Computed values

Q: What does SevenNet-l3i5 (machine-learned potential) give for Ru2CuAl6 (C2/m) (+1.2% uniaxial strain along [100]) (remark: doubtful: it relaxed to a cell whose proportions differ from the given one's by over 8%)?
A: The strain-induced change in total energy is 0.704 meV atom⁻¹ and the uniaxial stress σ (positive in tension) is 1.322 GPa.